Computed values

Sc2InTe4 [Cmcm, No. 63]
functional: DFT-r2SCAN
bulk modulus: 44 GPa

TaW(010) slab [Cmmm, No. 65]
functional: the study of adsorption in HSE06 (starting from r2SCAN's structures)
adsorption energy of CO by HSE06: -2.539 eV

Li4NpO5 [I4/m, No. 87]
functional: r2SCAN+U
density: 5.85 g/cm³
energy above competing phases: -30 meV/atom

CaCoTi(PO4)3 [R3c, No. 161]
functional: r2SCAN+U
density: 3.14 g/cm³
energy above competing phases: 22 meV/atom

Ag2SnTe2S [Cc], (11-1) surface
functional: DFT-r2SCAN
surface energy: 0.23 J/m²

B2 NiGa [Pm-3m, No. 221]
functional: DFT-PBEsol
magnetic moment: 0.00 μB per atom

Zr4CdC3 [P6_3/mmc, No. 194]
functional: DFT-r2SCAN
magnetic moment: 0.00 μB per atom

MgRu2Sb(210) slab [Fm-3m, No. 225]
functional: DFT-PBEsol
work function: 4.07 eV